Rb3U2Ge2O11 (P21/c) by r2SCAN+U shifted to the HSE06 gap -> onset of direct absorption at 1 per μm 4.80 eV, theoretical onset above band gap 1.66 eV, onset of direct absorption at 10 per μm 5.05 eV, direct absorption at 589 nm 0.00 per μm, efficiency of an ideal solar cell 0.5 μm thick by direct absorption 0.1 %
SrAlON (Pca21) by r2SCAN shifted to the HSE06 gap -> onset of direct absorption at 1 per μm 4.19 eV, theoretical onset above band gap 0.85 eV, onset of direct absorption at 10 per μm 5.10 eV, direct absorption at 589 nm 0.00 per μm, efficiency of an ideal solar cell 0.5 μm thick by direct absorption 0.7 %
Fr4MnSb2Cl12 (R-3m) by r2SCAN+U+rVV10 shifted to the HSE06 gap -> onset of direct absorption at 1 per μm 3.75 eV, theoretical onset above band gap 0.37 eV, onset of direct absorption at 10 per μm 4.09 eV, direct absorption at 589 nm 0.00 per μm, efficiency of an ideal solar cell 0.5 μm thick by direct absorption 0.5 %
triclinic Li3Ni5OF11 (P1, #1) by r2SCAN+U shifted to the HSE06 gap -> onset of direct absorption at 1 per μm 4.59 eV, theoretical onset above band gap 0.16 eV, onset of direct absorption at 10 per μm 5.81 eV, direct absorption at 589 nm 0.00 per μm, efficiency of an ideal solar cell 0.5 μm thick by direct absorption 0.0 %
monoclinic C4H8K2N4NiO10 (P21/c, #14) by r2SCAN+U+rVV10 shifted to the HSE06 gap -> onset of direct absorption at 1 per μm 4.34 eV, theoretical onset above band gap 0.42 eV, onset of direct absorption at 10 per μm 4.71 eV, direct absorption at 589 nm 0.00 per μm, efficiency of an ideal solar cell 0.5 μm thick by direct absorption 0.0 %
monoclinic Mg2Pd3O8 (C2/m, #12) by r2SCAN shifted to the HSE06 gap -> onset of direct absorption at 1 per μm 2.89 eV, theoretical onset above band gap 0.18 eV, onset of direct absorption at 10 per μm 3.19 eV, direct absorption at 589 nm 0.00 per μm, efficiency of an ideal solar cell 0.5 μm thick by direct absorption 5.5 %
CsSr2PuCl8 (Pmmm) by r2SCAN+rVV10 shifted to the HSE06 gap -> onset of direct absorption at 1 per μm 5.55 eV, theoretical onset above band gap 2.05 eV, onset of direct absorption at 10 per μm 6.00 eV, direct absorption at 589 nm 0.00 per μm, efficiency of an ideal solar cell 0.5 μm thick by direct absorption 0.0 %
rhombohedral MgPtF6 (R-3, #148) by r2SCAN shifted to the HSE06 gap -> onset of direct absorption at 1 per μm 4.86 eV, theoretical onset above band gap 0.13 eV, onset of direct absorption at 10 per μm 5.04 eV, direct absorption at 589 nm 0.00 per μm, efficiency of an ideal solar cell 0.5 μm thick by direct absorption 0.0 %
hexagonal CeHBrCl (P-6m2, #187) by r2SCAN+rVV10 shifted to the HSE06 gap -> onset of direct absorption at 1 per μm 4.21 eV, theoretical onset above band gap 0.13 eV, onset of direct absorption at 10 per μm 4.28 eV, direct absorption at 589 nm 0.00 per μm, efficiency of an ideal solar cell 0.5 μm thick by direct absorption 0.0 %
C11H21O2P (P-1) by r2SCAN+rVV10 shifted to the HSE06 gap -> onset of direct absorption at 1 per μm 5.34 eV, theoretical onset above band gap 0.02 eV, onset of direct absorption at 10 per μm 5.35 eV, direct absorption at 589 nm 0.00 per μm, efficiency of an ideal solar cell 0.5 μm thick by direct absorption 0.0 %
monoclinic Ca2PbHfO6 (P21/c, #14) by r2SCAN shifted to the HSE06 gap -> onset of direct absorption at 1 per μm 4.39 eV, theoretical onset above band gap 0.48 eV, onset of direct absorption at 10 per μm 4.53 eV, direct absorption at 589 nm 0.00 per μm, efficiency of an ideal solar cell 0.5 μm thick by direct absorption 0.0 %
rhombohedral HfGe(BO3)2 (R-3, #148) by r2SCAN shifted to the HSE06 gap -> onset of direct absorption at 1 per μm 5.05 eV, theoretical onset above band gap 0.09 eV, onset of direct absorption at 10 per μm 5.12 eV, direct absorption at 589 nm 0.00 per μm, efficiency of an ideal solar cell 0.5 μm thick by direct absorption 0.0 %
monoclinic lithium orthotantalate (P2/c, #13) by r2SCAN shifted to the HSE06 gap -> onset of direct absorption at 1 per μm 6.37 eV, theoretical onset above band gap 0.24 eV, onset of direct absorption at 10 per μm 6.56 eV, direct absorption at 589 nm 0.00 per μm, efficiency of an ideal solar cell 0.5 μm thick by direct absorption 0.0 %
monoclinic GdAt2Cl (C2/m, #12) by r2SCAN+rVV10 shifted to the HSE06 gap -> onset of direct absorption at 1 per μm 3.52 eV, theoretical onset above band gap 0.32 eV, onset of direct absorption at 10 per μm 4.44 eV, direct absorption at 589 nm 0.00 per μm, efficiency of an ideal solar cell 0.5 μm thick by direct absorption 1.2 %
rhombohedral Rb2Pb(CO3)2 (R-3m, #166) by r2SCAN shifted to the HSE06 gap+SOC -> onset of direct absorption at 1 per μm 4.76 eV, theoretical onset above band gap 0.16 eV, onset of direct absorption at 10 per μm 4.88 eV, direct absorption at 589 nm 0.00 per μm, efficiency of an ideal solar cell 0.5 μm thick by direct absorption 0.0 %
Y2Hf2O5S2 (I4/mmm) by r2SCAN shifted to the HSE06 gap -> onset of direct absorption at 1 per μm 3.78 eV, theoretical onset above band gap 0.23 eV, onset of direct absorption at 10 per μm 4.88 eV, direct absorption at 589 nm 0.00 per μm, efficiency of an ideal solar cell 0.5 μm thick by direct absorption 0.3 %